Computed values

| Compound | Symmetry | Functional | Incompressibility [GPa] | expt. |
|---|---|---|---|---|
| Ru<sub>2</sub>TbP<sub>2</sub> | I4/mmm, No. 139 | r2SCAN | 173 | - |
| Al<sub>9</sub>RhSr | P6<sub>3</sub>/mmc, No. 194 | r2SCAN | 79 | - |
| Al<sub>2</sub>Cu<sub>3</sub>Ba | Cmcm, No. 63 | r2SCAN | 69 | - |
| NiCo<sub>8</sub> | I4/mmm, No. 139 | r2SCAN | 205 | - |
| Ca4GeP4 | P42/nmc | r2SCAN | 58 | - |
| TiTaC2 | P4/mmm | r2SCAN | 305 | - |
| MoIn<sub>2</sub>TeO<sub>8</sub> | Cmmm, No. 65 | r2SCAN | 139 | - |
| rock-salt MnTe | Fm-3m | r²SCAN+rVV10 | 58 | MnTe (P63/mmc): bulk modulus = 54 GPa |
| Pt<sub>5</sub>Pd<sub>2</sub>Mn | I4/mmm, No. 139 | r2SCAN | 224 | - |
| Co<sub>2</sub>GeF<sub>8</sub> | P-1, No. 2 | r²SCAN+U | 79 | - |
| C<sub>2</sub>H<sub>8</sub>Co<sub>3</sub>O<sub>10</sub>S<sub>2</sub> | P2<sub>1</sub>/c, No. 14 | r²SCAN+rVV10 | 46 | - |
| SnPdS<sub>3</sub> | C2/m, No. 12 | r²SCAN+rVV10 | 29 | - |
| HoWB4 | Pbam | r2SCAN | 233 | - |
| AgPtY<sub>4</sub> | F-43m, No. 216 | r2SCAN | 64 | - |
| Sr<sub>3</sub>Si<sub>4</sub> | Immm, No. 71 | r2SCAN | 53 | - |
| IrCuS<sub>2</sub> | P2<sub>1</sub>/m, No. 11 | r2SCAN | 107 | - |